First-principles data

At the LDA on r2SCAN+rVV10 geometries level, an unsupported 6-cation-layer (001) slab cleaved from ferroelectric o-Hf0.5Zr0.5O2 (Pca21) (polar axis c, Hf and Zr in alternate planes, 1×2 cell, with 2 × (OH⁻ added on the positive face and H⁺ added on the negative face), doped with 1 Ti for Hf per 53 Å² cell, dopants in the middle layers) (remark: not checked against measurements; sensitive to the arrangement of H; its sign can depend on which middle layer the dopants took) shows a doping-induced change in the vacuum level difference (positive polar surface minus negative polar surface) of 0.12 eV.

At the DFT (r2SCAN) level, an O atom (neighbours Ga at 1.82 Å (which has 4 O), Ga at 1.82 Å (4 O), In at 2.21 Å (6 O); 2.55 Å from the defect) at an O vacancy holding one H (charge +1; as H on metal; the missing O was bonded to 1 Ga and 2 Zn; nearest metals Zn at 1.7 Å, Zn at 1.8 Å, Ga at 2.6 Å, Zn at 3.1 Å and Ga at 3.2 Å) in amorphous 1:1:2 indium-gallium-zinc oxide (remark: such values missed their lab check; a learned potential made the glass; the sign means little, as η is near 1) shows a ¹⁷O C_Q of 5.28 MHz and an electric field gradient asymmetry parameter of 0.92.